DFT results

We ran HISS on a neutral Sn-on-Si antisite defect (site 4 of 4) in monoclinic Sn₃Si₄ (C2/m, #12) (42 atoms per supercell) and found that its electronic DOS in a window of about ±0.4 eV centered on the Fermi energy is 0.004 states/eV per atom.

We ran r2SCAN on Ti2Nb3Ge3 (P63/mcm) and found that its electronic DOS in a window of about ±0.4 eV centered on the Fermi energy is 0.837 states/eV per atom.

We ran r2SCAN on substitutional Ag on the Au site in orthorhombic Ca₄AuGa₃ (Pmm2, #25) (on 1 of 4 sublattice sites) and found that its electronic DOS in a window of about ±0.4 eV centered on the Fermi energy is 0.612 states/eV per atom.

We ran BEEF-vdW on a neutral Al-on-Ti antisite defect in hexagonal Zr₂TiAl₃ (P6₃/mmc, #194) (36 atoms per supercell) and found that its electronic DOS in a window of about ±0.4 eV centered on the Fermi energy is 0.823 states/eV per atom.

We ran N12 on P substituting for Se in Y4AsSe3 (Pm-3m) (1 in 12) and found that its electronic DOS in a window of about ±0.4 eV centered on the Fermi energy is 0.429 states/eV per atom.

We ran r2SCAN on a neutral Ag vacancy (site 1 of 3) in LaAg6Al6 (C2/m) (26-atom cell) and found that its electronic DOS in a window of about ±0.4 eV centered on the Fermi energy is 0.300 states/eV per atom.

We ran LDA on substitutional Ag on the Cu site in cubic CaRhCu₄ (F-43m, #216) (on 1 of 16 sublattice sites) and found that its electronic DOS in a window of about ±0.4 eV centered on the Fermi energy is 0.412 states/eV per atom.

We ran r2SCAN on a neutral Au-on-Ru antisite in Sc3Ru2Au (P4/mmm) (24-atom cell) and found that its electronic DOS in a window of about ±0.4 eV centered on the Fermi energy is 0.431 states/eV per atom.

We ran PBEsol on tetragonal CoMg₂In₂ (P4/mmm, #123) and found that its electronic DOS in a window of about ±0.4 eV centered on the Fermi energy is 0.491 states/eV per atom and its highest phonon frequency at q = 0 for the cell used in the calculation is 392.3 cm⁻¹.

We ran HSE06 on substitutional Ta on the Sc site in tetragonal Sc₂AgZn (P4/mmm, #123) (on 1 of 16 sublattice sites) and found that its electronic DOS in a window of about ±0.4 eV centered on the Fermi energy is 0.568 states/eV per atom.

When purple plague (AuAl₂) (Fm-3m, #225) is calculated with PBEsol (remark: doubtful), the electronic DOS in a window of about ±0.4 eV centered on the Fermi energy is 0.337 states/eV per atom.

We ran r²SCAN+SOC on tetragonal Ca₂MgPd₄Sb₃ (P-4m2, #115) and found that its electronic DOS in a window of about ±0.4 eV centered on the Fermi energy is 0.433 states/eV per atom.

We ran r2SCAN on a neutral La monovacancy (site 1 of 3) in orthorhombic La₃Ti₄O₁₂ (Amm2, #38) (38 atoms per supercell) and found that its electronic DOS in a window of about ±0.4 eV centered on the Fermi energy is 0.392 states/eV per atom.

When monoclinic CaMg₂Au₂ (P2/m, #10) is calculated with r2SCAN, the electronic DOS in a window of about ±0.4 eV centered on the Fermi energy is 0.432 states/eV per atom.

We ran r2SCAN on rhombohedral ScNi₃PtAu (R3m, #160) and found that its electronic DOS in a window of about ±0.4 eV centered on the Fermi energy is 0.882 states/eV per atom, its Hill shear modulus is 80.09 GPa, its E_VRH is 209.9 GPa, its Poisson's ratio (Voigt–Reuss–Hill average) is 0.310, its longitudinal wave velocity of the polycrystalline aggregate is 4.891 km/s and its aggregate shear-wave velocity V_S is 2.565 km/s.

We ran rev-vdW-DF2 on a neutral Ca vacancy in CaRuPd2Ga4 (R-3m) (32-atom cell) and found that its electronic DOS in a window of about ±0.4 eV centered on the Fermi energy is 0.409 states/eV per atom.

When Sr2Pt4Si3 (C2) is calculated with r2SCAN (remark: doubtful: the cell's symmetry or starting geometry may have kept it from a lower structure), the electronic DOS in a window of about ±0.4 eV centered on the Fermi energy is 0.515 states/eV per atom.

When substitutional P on the N site (site 1 of 3) in trigonal ZrNb₃CN₃ (P3m1, #156) (on 1 of 12 sublattice sites) is calculated with MS-B86bl, the electronic DOS in a window of about ±0.4 eV centered on the Fermi energy is 0.380 states/eV per atom.

We ran HSE06 on substitutional Sb on the Ru site in tetragonal Ru₂Al₃ (I4/mmm, #139) (on 1 of 10 sublattice sites) (remark: doubtful: the average over energy may be far from the value at the Fermi level itself, and can even change the other way) and found that its electronic DOS in a window of about ±0.4 eV centered on the Fermi energy is 0.219 states/eV per atom.

When monoclinic Sr₂Ca₂Au (C2/m, #12) is calculated with PBEsol, the electronic DOS in a window of about ±0.4 eV centered on the Fermi energy is 1.078 states/eV per atom.

We ran HISS on a neutral Nb-on-W antisite defect (next to 3 S and 3 Te) in trigonal Nb₂W₂STe₇ (P3m1, #156) (36 atoms per supercell) and found that its electronic DOS in a window of about ±0.4 eV centered on the Fermi energy is 0.399 states/eV per atom.

When Ni substituting for Fe in FePt5 (P-62m) (1 in 6) is calculated with r2SCAN, the electronic DOS in a window of about ±0.4 eV centered on the Fermi energy is 0.920 states/eV per atom, the spin polarization around the Fermi energy is -23.37 %, the total magnetic moment per cell is 30.31 μ_B and the largest single-site spin moment (m_max) is 3.564 μ_B.

We ran MS-B86bl on neutral N at an interstitial site in tetragonal Nb₂Ge (I4/mcm, #140) (24 atoms per supercell) and found that its electronic DOS in a window of about ±0.4 eV centered on the Fermi energy is 0.637 states/eV per atom.

We ran HSE06+D3(BJ) on tetragonal TiTe (titanium monotelluride) (P4/nmm, #129) and found that its electronic DOS in a window of about ±0.4 eV centered on the Fermi energy is 0.493 states/eV per atom.

We ran r2SCAN on substitutional Mg on the Ti site (14-fold site) in cubic Ti₂Ni (Fd-3m, #227) (on 1 of 16 sublattice sites) and found that its electronic DOS in a window of about ±0.4 eV centered on the Fermi energy is 1.141 states/eV per atom.

When substitutional Ga on the Zn site in orthorhombic LaPdZn (Pnma, #62) (on 1 of 8 sublattice sites) is calculated with r²SCAN+SOC, the electronic DOS in a window of about ±0.4 eV centered on the Fermi energy is 0.615 states/eV per atom.

When substitutional Sb on the Si site in trigonal Y₃Ag₃Si₂Ge (P31m, #157) (on 1 of 6 sublattice sites) is calculated with LDA, the electronic DOS in a window of about ±0.4 eV centered on the Fermi energy is 0.248 states/eV per atom.

We ran r²SCAN+SOC on Mg2Sc6CO (Fm-3m) and found that its electronic DOS in a window of about ±0.4 eV centered on the Fermi energy is 0.787 states/eV per atom.

When a neutral Zr-on-Hf antisite defect in rhombohedral HfZr₂MoC₄ (R3m, #160) (32 atoms per supercell) is calculated with HSE06 (remark: doubtful: the cells may differ in a second way, such as a distortion that only some of them made, so their differences needn't come from the stated change), the electronic DOS in a window of about ±0.4 eV centered on the Fermi energy is 0.186 states/eV per atom.

We ran PBEsol on rhombohedral Fe₄GaGe₃ (R3, #146) and found that its electronic DOS in a window of about ±0.4 eV centered on the Fermi energy is 0.853 states/eV per atom, its spin polarization around the Fermi energy is -53.33 % and its largest single-site spin moment (m_max) is 1.408 μ_B.

When orthorhombic Y₂RuNiGa₄ (Amm2, #38) is calculated with PBEsol, the electronic DOS in a window of about ±0.4 eV centered on the Fermi energy is 0.608 states/eV per atom.

When Sn substituting for Ga in TlSe-type InGaSe2 (I4/mcm) (1 in 8) is calculated with r²SCAN+SOC, the electronic DOS in a window of about ±0.4 eV centered on the Fermi energy is 0.065 states/eV per atom.